First-principles data

Crystal	Case	Theory	Remark	Result
reduced-density amorphous InGaZnO₄ (ρ = 5.24 g cm⁻³)	O atom (neighbours Ga at 1.75 Å (which has 3 O), Ga at 1.90 Å (4 O), Zn at 1.96 Å (4 O); 2.95 Å from the defect) at an O vacancy (charge +2; the missing O was bonded to 2 In and 1 Ga; nearest metals In at 2.4 Å, Ga at 2.5 Å, In at 2.6 Å, Ga at 3.2 Å and In at 3.4 Å)	LAK on r²SCAN geometries	such values missed their lab check; a learned potential made the glass	¹⁷O quadrupolar coupling constant C_Q -4.89 MHz; asymmetry η_Q of the quadrupole coupling tensor 0.65
amorphous mixed oxide of indium, gallium and zinc in the atomic proportions 1:3:2	O atom (bonded to 1 Ga and 2 Zn; 2.73 Å from the defect) at interstitial H (charge -1; as a hydroxyl; nearest metals Zn at 2.3 Å, Ga at 2.4 Å, Ga at 2.4 Å, In at 2.8 Å and In at 3.2 Å)	LAK on r²SCAN geometries	such values missed their lab check; a learned potential made the glass; metals trap two of the electrons, and in HSE06 such forms are almost never as stable as charge +1; includes a lasting rearrangement of the glass	¹⁷O quadrupolar coupling constant C_Q 4.07 MHz
amorphous In-Ga-Zn oxide (In:Ga:Zn = 2:1:1)	O atom (bonded to 1 In and 2 Ga at 1.89 to 2.05 Å), defect-free, quenched sample 4	r2SCAN	such values missed their lab check; a learned potential made the glass	¹⁷O quadrupolar coupling constant C_Q 3.88 MHz; asymmetry η_Q of the quadrupole coupling tensor 0.40
non-crystalline In-Zn oxide of metal composition In:Zn = 1:5	O atom (bonded to 2 In and 2 Zn; 3.82 Å from the defect) at interstitial H (charge -1; as a hydroxyl; nearest metals Zn at 2.3 Å, Zn at 2.3 Å, In at 2.5 Å, Zn at 2.6 Å and Zn at 2.6 Å)	HSE06 on r²SCAN geometries	such values missed their lab check; a learned potential made the glass; it may ionize in a larger cell; metals trap two of the electrons, and in HSE06 such forms are almost never as stable as charge +1; includes a lasting rearrangement of the glass	¹⁷O quadrupolar coupling constant C_Q 2.43 MHz